{"formula": "gaseous Nb(SiH2Cl)Cl4", "xc": "ωB97X-D3(BJ)", "μ_tot [D]": 2.06}
{"formula": "gaseous SCl", "xc": "PBE0-D3(BJ)", "molecular dipole [D]": 0.02, "HOMO energy level [eV]": -7.04, "calculated HOMO-LUMO energy gap [eV]": 2.58, "zero-point vibrational correction [kJ/mol]": 3.6, "standard molar entropy S°_m(298 K) [J/(mol K)]": 236, "harmonic wavenumber of the most intense infrared absorption [cm^-1]": 595}
{"formula": "gaseous Zr(NO3)4", "case": "from the crystal with space group P21/c, 4 formula units per primitive cell, hypothetical packing copied from the Ti analogue", "xc": "rev-vdW-DF2", "total dipole moment μ_tot [D]": 0.00, "lowest harmonic wavenumber [cm^-1]": 42, "⟨Zr–O⟩ [angstrom]": 2.214}
{"formula": "gaseous BI", "xc": "PBE0-D3(BJ)", "molecular dipole [D]": 1.39, "HOMO energy level [eV]": -7.21, "calculated HOMO-LUMO energy gap [eV]": 4.84, "zero-point vibrational correction [kJ/mol]": 3.5, "standard molar entropy S°_m(298 K) [J/(mol K)]": 233, "harmonic wavenumber of the most intense infrared absorption [cm^-1]": 586}
{"formula": "pair of neutral Mo and Bi atoms in vacuum", "case": "lowest electronic state found, positive when Bi carries the partial positive charge", "xc": "scalar-relativistic r2SCAN", "dipole moment with the atoms 1.5 Å apart [D]": 0.26, "dipole moment with the atoms 1.6 Å apart [D]": -0.13, "dipole moment with the atoms 1.8 Å apart [D]": -1.76, "dipole moment with the atoms 2 Å apart [D]": -2.31, "dipole moment with the atoms 2.2 Å apart [D]": -2.62, "dipole moment with the atoms 2.4 Å apart [D]": -2.75}
{"formula": "gaseous In2(C5H9O2)2(Et)4 (C5H9O2 has SMILES [O-]CC1CCCO1)", "case": "from the crystal with space group P21/c, 4 formula units per primitive cell, hypothetical packing copied from the Al analogue", "xc": "rev-vdW-DF2", "total dipole moment μ_tot [D]": 0.65, "⟨In–O⟩ [angstrom]": 2.357, "⟨In–C⟩ [angstrom]": 2.184}
{"formula": "gaseous tBuCHO", "case": "name: 2,2-dimethylpropanal", "xc": "ωB97M-V without VV10//ωB97X-D3(BJ)", "μ_tot [D]": 2.82, "mean static electronic polarizability ⟨α⟩ [Å³]": 9.87}
{"formula": "gaseous [Mg(SiH3)2]2", "xc": "PBE0-D3(BJ)", "molecular dipole [D]": 0.04, "HOMO energy level [eV]": -6.51, "calculated HOMO-LUMO energy gap [eV]": 4.55, "zero-point vibrational correction [kJ/mol]": 256.1, "standard molar entropy S°_m(298 K) [J/(mol K)]": 519, "harmonic wavenumber of the most intense infrared absorption [cm^-1]": 837}
{"formula": "pair of neutral Fe and Kr atoms in vacuum", "case": "lowest electronic state found, positive when Kr carries the partial positive charge", "xc": "scalar-relativistic r2SCAN", "dipole moment with the atoms 2 Å apart [D]": 3.67, "dipole moment with the atoms 2.2 Å apart [D]": 3.40, "dipole moment with the atoms 2.4 Å apart [D]": 3.01, "dipole moment with the atoms 2.6 Å apart [D]": 2.54, "dipole moment with the atoms 2.8 Å apart [D]": 2.05, "dipole moment with the atoms 3 Å apart [D]": 1.59}
{"formula": "gaseous Zn(acac)2", "case": "name: bis(acetylacetonato)zinc", "xc": "ωB97M-V without VV10//ωB97X-D3(BJ)", "μ_tot [D]": 0.01}
{"formula": "gaseous Mo(CH3)Cl4", "xc": "ωB97X-D3(BJ)", "μ_tot [D]": 2.07}
{"formula": "pair of neutral La and Tl atoms in vacuum", "case": "lowest electronic state found, positive when Tl carries the partial positive charge", "xc": "scalar-relativistic r2SCAN", "dipole moment with the atoms 0.4 Å apart [D]": -4.48, "dipole moment with the atoms 0.45 Å apart [D]": -5.78, "dipole moment with the atoms 0.5 Å apart [D]": -5.32, "dipole moment with the atoms 0.6 Å apart [D]": -2.33, "dipole moment with the atoms 0.7 Å apart [D]": 0.06, "dipole moment with the atoms 0.8 Å apart [D]": 1.06}